Computed values

| Compound | Space group | System | Functional | Remark | Result |
|---|---|---|---|---|---|
| SiSI2 | #12 | on the lattice of SiSeI2 | PBE | - | calculated band gap 0.0 eV |
| Cd2Be3S4Te | #160 | - | PBE | - | formation energy -0.6 eV/atom |
| Ga2Al4NP5 | #156 | - | PET-OMAD-S (machine-learned potential) | - | shear modulus (Hill average) 39.12 GPa; Young's modulus (Hill average) 102.1 GPa; elastic constant C11 135.7 GPa; elastic constant C12 68.06 GPa; elastic constant C13 50.23 GPa; elastic constant C33 182.3 GPa |
| W2MoS3Se3 | - | sheet | BLYP | doubtful | electron affinity 3.5 eV |